Calculated properties

1. NiPtAl14 (Cmmm): PET-OMat-S (machine-learned potential) E_f -0.2 eV atom⁻¹